DFT results

formula; symmetry; case; functional; remark; surface energy per unit area [J/m²]; experimental value
tetragonal K₅Ca₂Bi₃ (1 0 0) surface; I4/mmm, #139; 8.5 Å film; PBE; -; 0.32; -
trigonal TaWMoP₃ (112̄0) surface; P3m1, #156; 9.7 Å film; PBEsol; -; 2.70; -
D03 Fe₃Ni (1 1 0) surface; -; 7.9 Å film; PBEsol; -; 2.48; -
monoclinic PtNi₆ (1 0 0) surface; C2/m, #12; 5.0 Å film; PBEsol; -; 2.71; -
Ti2VCN2; P3m1; (11-20) surface, 5.9 Å film; PBEsol; -; 3.07; -
B1 HfC (0 0 1) surface; -; 4.7 Å film; PBE; -; 1.84; HfC (phase not stated): mean surface energy = 2.13 J/m² (1723 K, multiphase equilibrium)
Mg4S2SeTe; P3m1; (11-20) surface, 4.2 Å film; PBEsol; -; 0.39; -
hcp Cd (0001) surface; P6₃/mmc, #194; 15.9 Å film; PBEsol; -; 0.35; Cd (phase not stated): mean surface energy = 0.675 J/m² (563 to 573 K)
MnP-type NiSi; Pnma; (001) surface, 11.3 Å film; PBEsol; doubtful: it includes the strain energy of another functional's geometry; 2.15; -
monoclinic Pb₅Se₃Te₂ (1 0 0) surface; C2/m, #12; 6.5 Å film; PBE; -; 0.37; -
chalcopyrite CuInS2; I-42d; (110) surface, 3.9 Å film; PBEsol; doubtful: it includes the strain energy of another functional's geometry; 0.42; -
monoclinic Cu₃In₂AlO₆ (1 0 0) surface; C2/m, #12; 7.0 Å film; PBEsol; -; 1.79; -